Calculated properties

Crystal & Space group & System & Theory & Remark & Bader charge of the Cd atom in charge state +1 [e] \\
\hline
rhombohedral ZnInGaO$_4$ & R3m & Cd incorporated on the In sublattice (Cd$_\text{In}$) & r2SCAN meta-GGA & this charge state isn't settled & 1.30 \\